{"compound": "spinel Lu2CdSe4", "method": "the Wannier-Mott model (on r²SCAN's masses and permittivity)", "effective Bohr radius of the Mott-Wannier exciton [Å]": 27.7, "Wannier–Mott exciton Rydberg energy Ry* [eV]": 0.040}
{"compound": "BaGa2Cl4", "space_group": "P4/mmm", "method": "the Wannier-Mott model (on r²SCAN's masses and permittivity)", "effective Bohr radius of the Mott-Wannier exciton [Å]": 10.8, "Wannier–Mott exciton Rydberg energy Ry* [eV]": 0.168}
{"compound": "α-HgI2", "space_group": "P42/nmc", "method": "the Wannier-Mott model (on r²SCAN's masses and permittivity)", "effective Bohr radius of the Mott-Wannier exciton [Å]": 21.6, "Wannier–Mott exciton Rydberg energy Ry* [eV]": 0.058}
{"compound": "Ba5Ta4S15", "space_group": "C2/m", "method": "the Wannier-Mott model (on r²SCAN's masses and permittivity)", "effective Bohr radius of the Mott-Wannier exciton [Å]": 8.3, "Wannier–Mott exciton Rydberg energy Ry* [eV]": 0.120}
{"compound": "CsSnCl3 (caesium tin chloride)", "space_group": "R3m", "method": "the Wannier-Mott model (on r²SCAN's masses and permittivity)", "effective Bohr radius of the Mott-Wannier exciton [Å]": 15.7, "Wannier–Mott exciton Rydberg energy Ry* [eV]": 0.102}
{"compound": "Hg2WO4 (mercury(I) tungstate)", "space_group": "C2/c", "method": "the Wannier-Mott model (on r²SCAN's masses and permittivity)", "effective Bohr radius of the Mott-Wannier exciton [Å]": 10.8, "Wannier–Mott exciton Rydberg energy Ry* [eV]": 0.115}
{"compound": "ZnMo3S4", "space_group": "P1", "method": "the Wannier-Mott model (on r²SCAN's masses and permittivity)", "effective Bohr radius of the Mott-Wannier exciton [Å]": 12.8, "Wannier–Mott exciton Rydberg energy Ry* [eV]": 0.043}
{"compound": "ZnIn2Te4 (zinc indium telluride)", "space_group": "I-42m", "method": "the Wannier-Mott model (on r²SCAN's masses and permittivity)", "effective Bohr radius of the Mott-Wannier exciton [Å]": 54.0, "Wannier–Mott exciton Rydberg energy Ry* [eV]": 0.016}
{"compound": "MgSnN2 (magnesium tin nitride)", "space_group": "I-42d", "method": "the Wannier-Mott model (on r²SCAN's masses and permittivity)", "effective Bohr radius of the Mott-Wannier exciton [Å]": 24.5, "Wannier–Mott exciton Rydberg energy Ry* [eV]": 0.053}
{"compound": "spinel cadmium indium selenide", "method": "the Wannier-Mott model (on r²SCAN's masses and permittivity)", "effective Bohr radius of the Mott-Wannier exciton [Å]": 67.0, "Wannier–Mott exciton Rydberg energy Ry* [eV]": 0.013}
{"compound": "NaSrAs", "space_group": "P-62m", "method": "the Wannier-Mott model (on r²SCAN's masses and permittivity)", "effective Bohr radius of the Mott-Wannier exciton [Å]": 35.8, "Wannier–Mott exciton Rydberg energy Ry* [eV]": 0.028}
{"compound": "ZnGa2Se4 (zinc selenogallate)", "space_group": "P-42c", "method": "the Wannier-Mott model (on r²SCAN's masses and permittivity)", "effective Bohr radius of the Mott-Wannier exciton [Å]": 30.6, "Wannier–Mott exciton Rydberg energy Ry* [eV]": 0.035}
{"compound": "Hg2SnSe4", "space_group": "Pc", "method": "the Wannier-Mott model (on r²SCAN's masses and permittivity)", "effective Bohr radius of the Mott-Wannier exciton [Å]": 60.7, "Wannier–Mott exciton Rydberg energy Ry* [eV]": 0.014}
{"compound": "W2TcAsSe5", "space_group": "Cm", "method": "the Wannier-Mott model (on r²SCAN's masses and permittivity)", "effective Bohr radius of the Mott-Wannier exciton [Å]": 8.5, "Wannier–Mott exciton Rydberg energy Ry* [eV]": 0.063}
{"compound": "KGaSbH", "space_group": "P3m1", "method": "the Wannier-Mott model (on r²SCAN's masses and permittivity)", "effective Bohr radius of the Mott-Wannier exciton [Å]": 62.0, "Wannier–Mott exciton Rydberg energy Ry* [eV]": 0.015}
{"compound": "BiBr2F", "space_group": "Pmmn", "method": "the Wannier-Mott model (on r²SCAN's masses and permittivity)", "effective Bohr radius of the Mott-Wannier exciton [Å]": 5.5, "Wannier–Mott exciton Rydberg energy Ry* [eV]": 0.272}